Relaxed structures from a DFT study of these cases:
- a regular C-C bond with added NH near the interface of SiO2 on the polar faces of 4H-SiC (model 4)
- a regular C-C bond near the interface of SiO2 on the polar faces of 4H-SiC (model 4)

They can include metastable forms and reference structures, such as a clean host or a free molecule. Learned potentials proposed many of the starting structures, and made any amorphous part.

A periodic cell (C92H9NO62Si118, charge +1, net moment 1 μB), relaxed in r2SCAN:
282
Lattice="11.0972 0 0 -0.4268 11.089 0 -0.2095 -0.4619 25.8273" pbc="T T T"
C 8.881 4.111 0.644
C 10.208 9.203 0.553
C 1.64 0.382 0.706
C 9.732 1.112 0.716
C 6.709 1.907 0.688
C 0.758 3.32 0.705
C 7.172 9.951 0.691
C 4.176 10.657 0.739
C 3.764 2.565 0.824
C 5.917 4.706 0.806
C 2.94 5.526 0.775
C -0.05 6.269 0.76
C 8.039 7.023 0.789
C 5.066 7.728 0.825
C 2.177 8.552 0.761
Si 6.31 0.142 1.253
Si 0.345 1.598 1.336
Si 8.446 2.363 1.295
Si 2.473 3.808 1.348
Si 10.589 4.56 1.336
Si 1.673 6.779 1.299
Si 9.762 7.511 1.306
Si 0.798 9.737 1.306
Si 8.915 10.449 1.255
Si 3.343 0.832 1.369
Si 7.622 5.295 1.367
Si 4.638 5.997 1.356
Si 6.764 8.228 1.385
Si 5.439 3.048 1.51
Si 3.836 8.963 1.51
C 6.342 0.122 3.195
C 0.355 1.592 3.229
C 8.463 2.344 3.21
C 10.594 4.552 3.232
C 1.653 6.784 3.217
C 9.755 7.517 3.217
C 0.787 9.717 3.212
C 8.904 10.455 3.182
C 3.346 0.84 3.262
C 5.468 3.054 3.346
C 2.482 3.807 3.251
C 7.616 5.288 3.26
C 4.647 6.011 3.262
C 6.767 8.249 3.27
C 3.801 8.979 3.346
Si 9.741 1.098 3.833
Si -0.062 6.285 3.841
Si 10.175 9.232 3.843
Si 7.194 9.98 3.843
Si 1.633 0.354 3.856
Si 6.771 1.828 3.878
Si 3.75 2.567 3.902
Si 0.773 3.32 3.859
Si 8.894 4.057 3.866
Si 5.916 4.793 3.904
Si 2.922 5.536 3.857
Si 8.053 7.018 3.87
Si 5.076 7.736 3.911
Si 2.067 8.492 3.877
Si 4.22 10.72 3.888
C 1.631 0.357 5.748
C 9.737 1.1 5.737
C 0.77 3.319 5.747
C 2.918 5.54 5.749
C -0.07 6.28 5.741
C 10.17 9.237 5.741
C 7.188 9.982 5.749
C 6.767 1.835 5.772
C 3.761 2.573 5.78
C 8.892 4.055 5.759
C 5.913 4.796 5.784
C 8.043 7.016 5.764
C 5.063 7.75 5.788
C 2.06 8.498 5.764
C 4.212 10.719 5.775
Si 8.04 0.607 6.397
Si 5.058 1.348 6.403
Si 2.045 2.089 6.375
Si 10.165 2.821 6.384
Si 7.192 3.561 6.401
Si 4.197 4.306 6.381
Si 1.208 5.045 6.368
Si 9.322 5.781 6.381
Si 6.336 6.52 6.405
Si 3.345 7.263 6.388
Si 0.351 8.005 6.379
Si 8.463 8.747 6.379
Si 5.488 9.483 6.402
Si 2.496 10.225 6.384
Si 10.59 10.963 6.37
C 11.013 -0.118 8.268
C 8.032 0.612 8.306
C 5.056 1.348 8.305
C 2.037 2.097 8.258
C 10.158 2.822 8.293
C 7.19 3.566 8.307
C 4.198 4.301 8.268
C 1.208 5.045 8.262
C 9.316 5.783 8.282
C 6.321 6.522 8.299
C 3.344 7.263 8.282
C 0.349 8.01 8.281
C 8.454 8.75 8.281
C 5.483 9.484 8.312
C 2.496 10.229 8.283
Si 1.628 0.375 8.872
Si 9.733 1.097 8.928
Si 6.761 1.847 8.935
Si 3.745 2.575 8.859
Si 0.763 3.332 8.895
Si 8.899 4.063 8.928
Si 5.899 4.792 8.902
Si 2.921 5.53 8.879
Si -0.068 6.272 8.883
Si 8.028 7.019 8.89
Si 5.044 7.759 8.923
Si 2.067 8.5 8.891
Si 10.161 9.252 8.886
Si 7.188 9.982 8.938
Si 4.202 10.711 8.934
C 1.625 0.383 10.742
C 3.715 2.563 10.719
C 9.722 1.098 10.845
C 0.748 3.341 10.793
C 8.902 4.074 10.848
C 5.893 4.783 10.806
C 2.929 5.517 10.759
C -0.059 6.275 10.767
C 8.021 7.022 10.768
C 5.041 7.761 10.833
C 2.07 8.499 10.777
C 10.164 9.26 10.769
C 6.756 1.865 10.859
C 7.186 9.995 10.855
C 4.205 10.712 10.856
Si 9.753 7.52 11.326
Si 3.32 0.858 11.399
Si 0.346 1.605 11.398
Si 5.38 3.052 11.358
Si 2.465 3.794 11.378
Si 7.6 5.299 11.414
Si 4.622 6.018 11.416
Si 1.661 6.755 11.364
Si 6.759 8.263 11.435
Si 0.787 9.751 11.351
Si 6.341 0.149 11.502
Si 8.475 2.36 11.495
Si 10.606 4.592 11.488
Si 3.748 8.984 11.483
Si 8.899 10.451 11.511
C 9.778 7.527 13.145
C 4.886 2.904 13.161
C 1.727 6.7 13.216
C 0.831 9.784 13.197
C 3.31 0.972 13.317
C 0.362 1.605 13.258
C 2.509 3.675 13.277
C 7.639 5.333 13.305
C 4.647 5.992 13.316
C 6.777 8.263 13.335
C 6.364 0.197 13.432
C 8.567 2.389 13.432
C 10.647 4.635 13.52
C 3.741 9.001 13.463
C 8.922 10.42 13.55
C 3.544 2.522 13.697
Si 8.142 7.075 13.823
Si 1.631 0.382 13.867
Si 2.942 5.44 13.891
Si 0.024 6.494 13.949
Si 1.907 8.436 13.943
Si 9.841 1.095 14.005
Si 0.804 3.291 13.966
Si 5.08 7.748 13.956
Si 10.355 9.108 13.952
Si 4.184 10.787 14.003
Si 8.905 4.166 14.068
Si 6.009 4.992 14.067
Si 7.148 9.947 14.088
Si 7.05 1.771 14.208
N 5.83 3.145 14.209
H 3.594 2.557 14.793
H 5.382 3.068 15.133
C 0.389 8.025 15.168
O 8.436 7.047 15.44
O 1.517 0.443 15.52
O 2.901 5.395 15.522
O 10.094 1.189 15.637
O 0.885 3.02 15.606
O 5.309 7.659 15.593
O 4.269 10.701 15.649
O 8.556 4.434 15.682
O 5.775 5.153 15.66
O 6.783 9.872 15.713
O 7.318 1.722 15.798
Si 0.495 1.536 16.193
H 0.39 8.079 16.25
Si 8.456 5.85 16.54
Si 5.632 6.448 16.643
Si 5.462 10.188 16.647
Si 2.955 5.506 17.135
Si 6.867 1.756 17.349
O 9.81 5.793 17.402
O 7.09 6.263 17.398
O 5.653 2.832 17.452
O 1.476 6.05 17.526
O 4.285 6.385 17.538
O 6.262 0.311 17.643
O 0.574 1.476 17.777
O 3.356 4.107 17.844
O 4.923 9.147 17.791
Si 0.018 6.223 18.245
O 8.083 1.959 18.377
Si 4.617 3.397 18.584
O -0.266 7.788 18.564
O -0.54 10.397 19.171
Si 0.305 0.887 19.257
Si 4.629 9.601 19.345
O 3.968 -0.298 19.426
O 3.903 2.242 19.407
O 5.57 4.26 19.588
O 0.072 5.255 19.558
Si 0.035 8.96 19.642
O 1.633 9.025 19.804
O 10.215 1.782 19.912
Si 8.6 1.953 19.93
O 5.994 10.043 20.031
O 1.681 0.978 20.09
Si 3.295 0.967 20.155
O 2.279 6.477 20.236
O 4.08 8.36 20.236
O 8.035 3.375 20.502
Si 2.571 8.022 20.66
Si 1.113 5.461 20.768
O 8.047 0.743 20.856
Si 6.521 3.877 20.866
O 8.266 9.236 20.938
O -0.498 8.467 21.089
Si 7.105 10.326 21.13
O 1.843 4.155 21.394
O 5.847 2.594 21.57
O 3.715 1.078 21.722
O 8.595 6.721 21.727
Si 9.176 8.229 21.801
O 6.544 5.143 21.862
O 0.422 6.173 22.045
O 2.176 8.199 22.236
Si 4.618 2.16 22.504
O 6.571 10.047 22.63
Si 7.497 6.095 22.751
O 3.827 3.508 22.925
Si 2.475 4.356 22.897
Si 1.412 7.01 23.056
O 2.634 5.933 23.317
O 6.639 7.359 23.376
O 9.198 8.537 23.405
Si 6.249 8.92 23.75
O 5.228 1.532 23.873
O 8.234 5.164 23.893
O 4.642 9.019 23.954
O 2.972 -0.345 24.139
O 0.97 1.411 24.104
O 7.666 2.537 24.05
O 10.133 3.27 24.087
O 1.508 3.886 24.076
O -0.007 10.034 24.069
O 0.338 7.444 24.189
Si 10.38 8.661 24.518
Si 8.659 3.724 24.579
Si 1.47 -0.009 24.675
Si 0.477 2.835 24.685
Si 6.282 2.268 24.861
Si 3.466 9.62 24.872
O 7.045 9.434 25.066
O 5.743 3.826 25.214
O 2.451 8.323 25.198
H 9.526 0.66 25.443
H 2.766 5.074 25.511
H -0.266 5.79 25.492
H 7.787 6.565 25.526
H 3.62 2.116 25.557
H 4.799 7.272 25.56

A periodic cell (C92H9NO62Si118, charge +2), relaxed in r2SCAN:
282
Lattice="11.0972 0 0 -0.4268 11.089 0 -0.2095 -0.4619 25.8273" pbc="T T T"
C 8.881 4.121 0.64
C 10.214 9.21 0.551
C 1.643 0.391 0.706
C 9.736 1.123 0.712
C 6.71 1.918 0.686
C 0.758 3.328 0.706
C 7.175 9.961 0.669
C 4.18 10.666 0.738
C 3.765 2.574 0.824
C 5.919 4.712 0.8
C 2.945 5.533 0.774
C -0.046 6.277 0.757
C 8.044 7.032 0.783
C 5.067 7.735 0.821
C 2.184 8.56 0.756
Si 8.918 10.461 1.249
Si 6.311 0.156 1.25
Si 0.348 1.609 1.338
Si 8.448 2.374 1.292
Si 2.472 3.817 1.349
Si 10.589 4.568 1.335
Si 1.675 6.789 1.299
Si 9.767 7.522 1.303
Si 0.798 9.75 1.307
Si 3.343 0.843 1.37
Si 7.626 5.307 1.366
Si 4.639 6.008 1.359
Si 6.766 8.24 1.375
Si 5.439 3.055 1.512
Si 3.84 8.976 1.511
C 6.349 0.129 3.192
C 0.362 1.597 3.231
C 8.469 2.349 3.208
C 10.601 4.556 3.233
C 1.661 6.79 3.216
C 9.763 7.522 3.213
C 0.795 9.725 3.212
C 8.91 10.461 3.176
C 3.354 0.847 3.263
C 5.475 3.06 3.347
C 2.489 3.812 3.253
C 7.621 5.294 3.258
C 4.655 6.017 3.262
C 6.774 8.257 3.261
C 3.809 8.987 3.346
Si 9.749 1.102 3.834
Si -0.053 6.288 3.843
Si 10.183 9.236 3.843
Si 7.202 9.985 3.843
Si 1.643 0.361 3.863
Si 6.78 1.832 3.88
Si 3.759 2.572 3.909
Si 0.783 3.322 3.865
Si 8.903 4.06 3.867
Si 5.924 4.796 3.909
Si 2.932 5.539 3.862
Si 8.062 7.022 3.868
Si 5.087 7.74 3.912
Si 2.077 8.496 3.881
Si 4.23 10.726 3.893
C 9.748 1.104 5.738
C -0.059 6.284 5.74
C 10.18 9.243 5.739
C 7.196 9.986 5.746
C 1.644 0.366 5.756
C 6.776 1.839 5.773
C 3.773 2.579 5.787
C 0.785 3.321 5.755
C 8.902 4.058 5.758
C 5.922 4.8 5.786
C 2.929 5.542 5.754
C 8.052 7.021 5.76
C 5.071 7.755 5.789
C 2.071 8.502 5.766
C 4.221 10.726 5.778
Si 8.052 0.61 6.398
Si 5.068 1.353 6.415
Si 2.066 2.095 6.396
Si 10.179 2.823 6.388
Si 7.203 3.564 6.404
Si 4.208 4.307 6.394
Si 1.218 5.047 6.373
Si 9.334 5.785 6.379
Si 6.347 6.523 6.407
Si 3.355 7.264 6.394
Si 0.362 8.009 6.381
Si 8.474 8.752 6.376
Si 5.497 9.488 6.405
Si 2.506 10.228 6.391
Si 10.604 10.967 6.374
C -0.065 -0.114 8.27
C 8.046 0.613 8.302
C 5.068 1.35 8.319
C 2.071 2.104 8.29
C 10.178 2.823 8.295
C 7.204 3.567 8.306
C 4.213 4.302 8.284
C 1.219 5.046 8.265
C 9.327 5.786 8.275
C 6.332 6.526 8.297
C 3.353 7.261 8.287
C 0.36 8.012 8.279
C 8.467 8.755 8.273
C 5.491 9.489 8.312
C 2.506 10.23 8.288
Si 1.647 0.38 8.889
Si 9.747 1.098 8.926
Si 6.775 1.849 8.939
Si 3.783 2.584 8.911
Si 0.783 3.335 8.909
Si 8.914 4.066 8.921
Si 5.915 4.794 8.909
Si 2.927 5.527 8.89
Si -0.059 6.276 8.883
Si 8.04 7.025 8.883
Si 5.053 7.763 8.922
Si 2.076 8.5 8.896
Si 10.173 9.256 8.885
Si 7.199 9.983 8.932
Si 4.207 10.713 8.944
C 1.647 0.389 10.762
C 9.739 1.091 10.835
C 3.788 2.578 10.812
C 0.775 3.337 10.81
C 8.92 4.073 10.831
C 5.916 4.793 10.809
C 2.93 5.505 10.77
C -0.052 6.277 10.763
C 8.036 7.031 10.754
C 5.047 7.765 10.824
C 2.076 8.494 10.781
C 10.175 9.263 10.765
C 7.196 9.988 10.842
C 6.782 1.855 10.852
C 4.202 10.712 10.866
Si 9.761 7.523 11.324
Si 3.34 0.874 11.442
Si 0.352 1.603 11.406
Si 2.494 3.78 11.425
Si 7.627 5.311 11.399
Si 4.619 6.026 11.403
Si 1.664 6.75 11.37
Si 6.766 8.259 11.43
Si 0.796 9.749 11.354
Si 6.345 0.131 11.487
Si 8.498 2.356 11.476
Si 5.474 3.069 11.452
Si 10.619 4.593 11.484
Si 3.752 8.979 11.491
Si 8.903 10.448 11.508
C 9.771 7.525 13.141
C 1.714 6.688 13.221
C 0.816 9.762 13.197
C 0.333 1.597 13.267
C 2.483 3.654 13.33
C 7.649 5.346 13.277
C 4.613 6.004 13.28
C 6.772 8.254 13.325
C 6.34 0.168 13.394
C 3.278 0.954 13.358
C 8.553 2.382 13.4
C 5.608 3.116 13.405
C 10.626 4.638 13.493
C 3.733 8.984 13.475
C 8.904 10.412 13.539
Si 8.139 7.069 13.83
Si 1.582 0.345 13.878
Si 5.982 4.935 13.914
Si 2.928 5.435 13.907
Si 0.009 6.489 13.949
Si 9.796 1.082 14.005
C 3.272 2.42 14.002
Si 0.742 3.297 13.974
Si 8.892 4.154 14.032
Si 5.085 7.72 13.952
Si 1.898 8.42 13.953
Si 10.34 9.095 13.958
Si 4.169 10.768 14.008
Si 6.938 1.827 14.051
Si 7.128 9.942 14.075
N 4.596 2.823 14.302
H 2.837 2.304 14.995
C 0.374 8.017 15.173
H 4.797 3.004 15.287
O 8.442 7.012 15.442
O 1.437 0.432 15.523
O 5.761 4.964 15.531
O 2.868 5.378 15.533
O 10.009 1.174 15.641
O 0.778 3.019 15.613
O 8.599 4.386 15.645
O 5.358 7.523 15.564
O 4.24 10.716 15.645
O 7.025 1.923 15.667
O 6.741 9.869 15.69
Si 0.409 1.525 16.201
H 0.374 8.063 16.255
Si 8.477 5.782 16.51
Si 5.641 6.253 16.552
Si 5.44 10.221 16.641
Si 2.915 5.494 17.149
Si 6.758 1.852 17.27
O 7.076 6.078 17.332
O 9.82 5.751 17.383
O 5.503 2.855 17.491
O 1.464 6.11 17.525
O 4.326 6.264 17.495
O 6.279 0.361 17.59
O 0.538 1.459 17.777
O 4.861 9.189 17.761
O 3.212 4.097 17.906
Si -0.001 6.216 18.247
O 8.017 2.071 18.259
Si 4.495 3.412 18.643
O -0.337 7.768 18.576
O 10.504 10.382 19.158
Si 0.243 0.872 19.256
Si 4.587 9.596 19.33
O 3.946 -0.287 19.469
O 3.8 2.251 19.467
O 0.064 5.229 19.545
O 5.455 4.281 19.632
Si -0.007 8.951 19.634
O 10.129 1.778 19.849
Si 8.514 1.983 19.826
O 1.595 9.006 19.764
O 5.981 9.969 19.992
O 1.607 0.947 20.117
Si 3.225 0.955 20.197
O 2.254 6.46 20.229
O 4.039 8.341 20.197
O 7.956 3.391 20.442
Si 2.534 8.012 20.631
O 7.941 0.764 20.734
Si 1.094 5.441 20.762
Si 6.457 3.887 20.865
O 8.278 9.29 20.944
O -0.508 8.472 21.099
Si 7.072 10.339 21.084
O 1.828 4.144 21.403
O 5.808 2.596 21.582
O 8.563 6.751 21.715
O 3.656 1.078 21.762
Si 9.158 8.254 21.799
O 6.522 5.148 21.87
O 0.398 6.16 22.035
O 2.147 8.203 22.209
Si 4.582 2.159 22.518
O 6.544 10.069 22.597
Si 7.479 6.109 22.741
Si 2.46 4.366 22.902
O 3.806 3.511 22.956
Si 1.391 7.011 23.029
O 2.62 5.946 23.306
O 6.63 7.377 23.38
O 9.184 8.548 23.409
Si 6.243 8.944 23.726
O 5.212 1.534 23.884
O 8.227 5.179 23.885
O 7.658 2.548 24.047
O 4.637 9.029 23.952
O 2.968 -0.337 24.141
O 0.974 1.426 24.105
O 10.125 3.273 24.088
O 1.491 3.916 24.09
O -0.016 10.049 24.07
O 0.335 7.455 24.179
Si 10.378 8.669 24.506
Si 8.652 3.739 24.566
Si 1.467 0.003 24.67
Si 0.472 2.848 24.681
Si 6.275 2.274 24.854
Si 3.464 9.631 24.868
O 7.035 9.472 25.049
O 5.745 3.837 25.217
O 2.446 8.335 25.204
H 9.534 0.673 25.439
H 2.77 5.082 25.51
H -0.258 5.798 25.489
H 7.796 6.568 25.519
H 3.623 2.124 25.557
H 4.797 7.279 25.556

A periodic cell (C92H9NO62Si118, charge +2), relaxed in r2SCAN:
282
Lattice="11.0972 0 0 -0.4268 11.089 0 -0.2095 -0.4619 25.8273" pbc="T T T"
C 8.88 4.112 0.644
C 10.207 9.204 0.553
C 1.638 0.384 0.706
C 9.731 1.114 0.716
C 6.708 1.908 0.689
C 0.756 3.321 0.706
C 7.171 9.952 0.689
C 4.175 10.658 0.74
C 3.763 2.567 0.825
C 5.916 4.707 0.805
C 2.939 5.527 0.775
C -0.052 6.271 0.761
C 8.038 7.024 0.79
C 5.065 7.729 0.826
C 2.176 8.553 0.76
Si 6.31 0.144 1.249
Si 0.344 1.599 1.334
Si 8.446 2.364 1.292
Si 2.472 3.809 1.345
Si 10.587 4.561 1.333
Si 1.672 6.781 1.296
Si 9.761 7.512 1.304
Si 0.797 9.738 1.303
Si 8.914 10.45 1.251
Si 3.341 0.833 1.366
Si 7.621 5.297 1.365
Si 4.638 5.999 1.353
Si 6.763 8.23 1.382
Si 5.438 3.049 1.508
Si 3.835 8.964 1.508
C 6.341 0.123 3.196
C 0.353 1.593 3.23
C 8.462 2.345 3.211
C 10.592 4.553 3.233
C 1.652 6.785 3.218
C 9.754 7.518 3.218
C 0.786 9.718 3.212
C 8.903 10.456 3.182
C 3.345 0.841 3.263
C 5.467 3.055 3.347
C 2.48 3.808 3.252
C 7.614 5.29 3.261
C 4.646 6.012 3.263
C 6.766 8.251 3.271
C 3.801 8.98 3.347
Si 9.739 1.099 3.829
Si -0.064 6.287 3.837
Si 10.174 9.233 3.839
Si 7.193 9.982 3.839
Si 1.631 0.355 3.851
Si 6.771 1.829 3.874
Si 3.749 2.569 3.897
Si 0.771 3.321 3.854
Si 8.893 4.058 3.862
Si 5.915 4.794 3.9
Si 2.921 5.538 3.852
Si 8.051 7.019 3.866
Si 5.076 7.737 3.907
Si 2.066 8.493 3.873
Si 4.22 10.721 3.883
C 1.63 0.359 5.749
C 9.735 1.101 5.74
C 0.768 3.321 5.748
C -0.071 6.282 5.742
C 10.169 9.239 5.743
C 6.766 1.836 5.775
C 3.76 2.575 5.782
C 8.89 4.056 5.762
C 5.912 4.797 5.786
C 2.917 5.541 5.75
C 8.041 7.017 5.768
C 5.062 7.75 5.791
C 2.059 8.499 5.764
C 7.187 9.983 5.752
C 4.211 10.72 5.776
Si 8.039 0.609 6.394
Si 5.057 1.349 6.397
Si 2.043 2.09 6.368
Si 10.163 2.822 6.378
Si 7.191 3.562 6.397
Si 4.195 4.308 6.375
Si 1.206 5.047 6.361
Si 9.322 5.782 6.377
Si 6.335 6.52 6.402
Si 3.344 7.265 6.382
Si 0.35 8.007 6.375
Si 8.462 8.748 6.375
Si 5.487 9.484 6.396
Si 2.495 10.226 6.378
Si 10.589 10.964 6.366
C 11.012 -0.116 8.271
C 8.03 0.614 8.314
C 5.053 1.349 8.307
C 2.035 2.099 8.258
C 10.156 2.823 8.294
C 7.188 3.566 8.314
C 4.195 4.303 8.269
C 1.206 5.048 8.261
C 9.315 5.783 8.284
C 6.32 6.52 8.308
C 3.343 7.266 8.282
C 0.349 8.011 8.282
C 8.455 8.75 8.284
C 5.484 9.485 8.312
C 2.495 10.231 8.284
Si 3.741 2.578 8.845
Si 1.628 0.377 8.865
Si 9.733 1.099 8.924
Si 6.755 1.848 8.929
Si 0.761 3.335 8.885
Si 8.899 4.064 8.922
Si 5.894 4.788 8.896
Si 2.917 5.535 8.869
Si -0.069 6.275 8.878
Si 8.03 7.019 8.887
Si 5.042 7.762 8.917
Si 2.066 8.502 8.885
Si 10.162 9.253 8.882
Si 7.189 9.981 8.933
Si 4.201 10.71 8.925
C 1.627 0.387 10.744
C 3.711 2.568 10.717
C 9.722 1.1 10.848
C 0.746 3.345 10.792
C 5.885 4.78 10.829
C 2.925 5.523 10.757
C -0.06 6.278 10.768
C 8.022 7.02 10.771
C 5.043 7.764 10.834
C 2.071 8.502 10.778
C 10.168 9.262 10.773
C 6.748 1.862 10.883
C 8.901 4.074 10.851
C 7.191 9.992 10.856
C 4.206 10.712 10.858
Si 5.368 3.046 11.333
Si 9.755 7.522 11.325
Si 0.791 9.754 11.349
Si 3.323 0.86 11.381
Si 0.348 1.61 11.391
Si 2.457 3.804 11.362
Si 7.606 5.3 11.412
Si 4.613 6.03 11.406
Si 1.658 6.761 11.361
Si 6.763 8.261 11.433
Si 6.345 0.133 11.497
Si 8.481 2.362 11.495
Si 10.606 4.597 11.484
Si 3.748 8.985 11.48
Si 8.903 10.451 11.508
C 9.786 7.535 13.149
C 4.835 2.88 13.247
C 1.728 6.712 13.217
C 0.851 9.799 13.2
C 3.355 0.991 13.308
C 0.377 1.614 13.255
C 2.508 3.702 13.268
C 7.648 5.329 13.308
C 4.638 5.997 13.305
C 6.785 8.258 13.337
C 6.379 0.181 13.429
C 8.58 2.389 13.434
C 10.649 4.643 13.521
C 3.747 9.003 13.469
C 8.933 10.421 13.556
C 3.499 2.556 13.75
Si 8.154 7.081 13.833
Si 1.64 0.396 13.869
Si 2.934 5.465 13.899
Si 9.861 1.091 14.009
Si 0.797 3.302 13.969
Si 0.028 6.503 13.957
Si 5.09 7.756 13.961
Si 1.913 8.443 13.952
Si 10.366 9.116 13.959
Si 4.208 10.775 14.016
Si 8.914 4.163 14.079
Si 6.016 5.055 14.055
Si 7.164 9.934 14.095
Si 7.092 1.722 14.2
N 5.767 3.095 14.206
H 3.517 2.571 14.848
H 5.382 3.045 15.165
C 0.397 8.035 15.174
O 8.442 7.036 15.446
O 1.548 0.47 15.515
O 2.905 5.391 15.523
O 10.114 1.191 15.638
O 0.894 3.031 15.604
O 5.771 5.113 15.643
O 5.326 7.625 15.588
O 8.56 4.423 15.685
O 6.784 9.864 15.713
O 4.283 10.71 15.656
O 7.292 1.743 15.789
Si 0.511 1.546 16.205
H 0.394 8.088 16.256
Si 8.467 5.837 16.549
Si 5.632 6.415 16.646
Si 5.472 10.188 16.663
Si 2.946 5.496 17.145
Si 6.863 1.767 17.359
O 5.633 2.826 17.439
O 9.819 5.783 17.402
O 7.088 6.226 17.39
O 1.472 6.047 17.519
O 4.288 6.365 17.535
O 6.285 0.311 17.646
O 0.592 1.477 17.782
O 3.346 4.093 17.84
O 4.924 9.143 17.789
Si 0.021 6.22 18.258
O 8.087 1.986 18.366
Si 4.607 3.388 18.592
O -0.267 7.786 18.558
O -0.538 10.394 19.162
Si 0.308 0.881 19.265
O 3.972 -0.306 19.424
O 3.897 2.228 19.404
Si 4.628 9.59 19.353
O 5.569 4.251 19.581
O 0.072 5.247 19.561
Si 0.035 8.958 19.642
O 1.634 9.02 19.8
O 10.214 1.782 19.901
Si 8.599 1.959 19.928
O 5.999 10.027 20.025
O 1.682 0.968 20.098
Si 3.296 0.955 20.163
O 2.271 6.471 20.229
O 4.077 8.345 20.231
O 8.034 3.379 20.5
Si 2.566 8.014 20.661
O 8.038 0.743 20.835
Si 1.112 5.454 20.775
Si 6.518 3.876 20.868
O 8.275 9.243 20.937
O -0.498 8.459 21.085
Si 7.107 10.324 21.127
O 1.846 4.149 21.396
O 5.844 2.591 21.565
O 3.721 1.068 21.725
O 8.589 6.722 21.72
Si 9.176 8.227 21.8
O 6.538 5.145 21.857
O 0.421 6.168 22.049
O 2.174 8.194 22.235
Si 4.62 2.154 22.507
O 6.571 10.05 22.625
Si 7.493 6.097 22.748
O 3.828 3.501 22.927
Si 2.478 4.352 22.901
Si 1.413 7.006 23.059
O 2.637 5.93 23.316
O 6.636 7.362 23.373
O 9.199 8.532 23.404
Si 6.248 8.923 23.747
O 5.232 1.527 23.874
O 8.229 5.166 23.89
O 7.667 2.538 24.05
O 4.641 9.024 23.952
O 2.971 -0.342 24.14
O 0.964 1.41 24.103
O 10.133 3.276 24.087
O 1.511 3.886 24.079
O -0.008 10.031 24.068
O 0.34 7.442 24.192
Si 10.381 8.659 24.517
Si 8.658 3.728 24.576
Si 1.468 -0.008 24.673
Si 0.475 2.836 24.683
Si 6.283 2.268 24.861
Si 3.465 9.623 24.871
O 7.045 9.436 25.064
O 5.741 3.825 25.215
O 2.452 8.324 25.199
H 9.525 0.662 25.442
H 2.765 5.076 25.512
H -0.267 5.792 25.493
H 7.786 6.566 25.526
H 3.62 2.117 25.558
H 4.798 7.274 25.56
